Calculated properties

Task: estimate the PBE0-D3(BJ)//ωB97X-D3(BJ) result for gaseous Mo(EtCp)⁻ (septet, anion of: (ethylcyclopentadienyl)molybdenum) (remark: the singlet is spin-contaminated, so the true gap may differ much).
Answer: electronic energy of the singlet relative to the septet 0.72 eV